Crystal & Symmetry & Method & Result \\
\hline
LaYSc & P4/nmm & DFT-r2SCAN & V$_{zz}$ at the La nucleus -2.79 ×10²¹ V/m²; magnitude of e²qQ/h at the La site 13.9 MHz; max. NQR freq. (La) 2.98 MHz; V$_{zz}$ at the Y nucleus -0.94 ×10²¹ V/m²; V$_{zz}$ at the Sc nucleus 1.62 ×10²¹ V/m²; magnitude of e²qQ/h at the Sc site 8.61 MHz \\
Nb$_5$Ir & Cmmm & DFT-r2SCAN & V$_{zz}$ at the Ir nucleus 27.6 ×10²¹ V/m²; EFG asymmetry parameter η at the Ir site 0.21; magnitude of e²qQ/h at the Ir site 544 MHz; max. NQR freq. (Ir) 274 MHz \\
PuOsB4 & Pbam & DFT-r2SCAN & V$_{zz}$ at the Os nucleus -6.84 ×10²¹ V/m²; EFG asymmetry parameter η at the Os site 0.90; magnitude of e²qQ/h at the Os site 142 MHz; max. NQR freq. (Os) 80.1 MHz \\
Au$_4$Zn$_5$ & I4/mmm & DFT-r2SCAN & V$_{zz}$ at the Au nucleus -1.24 ×10²¹ V/m²; EFG asymmetry parameter η at the Au site 0.93; magnitude of e²qQ/h at the Au site 16.4 MHz; max. NQR freq. (Au) 9.31 MHz \\
MgCu$_2$Au & Pmmn & DFT-r2SCAN & V$_{zz}$ at the Au nucleus 6.81 ×10²¹ V/m²; EFG asymmetry parameter η at the Au site 0.65; magnitude of e²qQ/h at the Au site 90.0 MHz; max. NQR freq. (Au) 48.0 MHz \\
AuIrS$_2$ & R$\bar{3}$m & DFT-r2SCAN & V$_{zz}$ at the Au nucleus -49.3 ×10²¹ V/m²; EFG asymmetry parameter η at the Au site 0.00; magnitude of e²qQ/h at the Au site 652 MHz; max. NQR freq. (Au) 326 MHz; V$_{zz}$ at the Ir nucleus 14.6 ×10²¹ V/m²; EFG asymmetry parameter η at the Ir site 0.00 \\
Y$_2$NiIrGa$_4$ & Amm2 & DFT-r2SCAN & V$_{zz}$ at the Ir nucleus 7.63 ×10²¹ V/m²; EFG asymmetry parameter η at the Ir site 0.11 \\
Ba$_3$Au$_2$In$_3$ & Cmcm & DFT-r2SCAN & V$_{zz}$ at the Au nucleus 23.9 ×10²¹ V/m²; EFG asymmetry parameter η at the Au site 0.50; magnitude of e²qQ/h at the Au site 316 MHz; max. NQR freq. (Au) 164 MHz \\
Ag$_4$Au$_4$In & I4/mmm & DFT-r2SCAN & V$_{zz}$ at the Au nucleus -3.33 ×10²¹ V/m²; EFG asymmetry parameter η at the Au site 0.77; magnitude of e²qQ/h at the Au site 44.0 MHz; max. NQR freq. (Au) 24.1 MHz \\
Y$_3$Au$_2$Al$_3$ & P$\bar{6}$2m & DFT-r2SCAN & V$_{zz}$ at the Au nucleus 12.9 ×10²¹ V/m²; EFG asymmetry parameter η at the Au site 0.00; magnitude of e²qQ/h at the Au site 171 MHz; max. NQR freq. (Au) 85.6 MHz \\
Ti$_4$IrS$_8$ & C2/m & DFT-r2SCAN & V$_{zz}$ at the Ir nucleus -3.64 ×10²¹ V/m²; EFG asymmetry parameter η at the Ir site 0.95; magnitude of e²qQ/h at the Ir site 71.8 MHz; max. NQR freq. (Ir) 40.9 MHz \\
Sc$_3$Cu$_2$Au & P4/mmm & DFT-r2SCAN & V$_{zz}$ at the Au nucleus -10.4 ×10²¹ V/m²; EFG asymmetry parameter η at the Au site 0.00; magnitude of e²qQ/h at the Au site 138 MHz; max. NQR freq. (Au) 69.1 MHz \\
Mg$_4$NiIr & P4/mmm & DFT-r2SCAN & V$_{zz}$ at the Ir nucleus 14.4 ×10²¹ V/m²; EFG asymmetry parameter η at the Ir site 0.00 \\
RhIrPt$_6$ & P4/mmm & DFT-r2SCAN & V$_{zz}$ at the Ir nucleus 1.52 ×10²¹ V/m²; EFG asymmetry parameter η at the Ir site 0.00; magnitude of e²qQ/h at the Ir site 29.9 MHz; max. NQR freq. (Ir) 15.0 MHz \\
HfPdPt$_6$ & P4/mmm & DFT-r2SCAN & V$_{zz}$ at the Hf nucleus -5.33 ×10²¹ V/m²; magnitude of e²qQ/h at the Hf site 435 MHz; max. NQR freq. (Hf) 93.1 MHz \\
Ca$_2$Co$_3$Ir$_2$B$_4$ & Fmmm & DFT-r2SCAN & V$_{zz}$ at the Ir nucleus 23.4 ×10²¹ V/m²; EFG asymmetry parameter η at the Ir site 0.17 \\